HfZrSiO6 in P1
functional: PBE
remark: doubtful: it includes the strain energy of another functional's geometry
E_mix (ref. HfZr2O6 and HfSi2O6, both C2): -4.283 meV per atom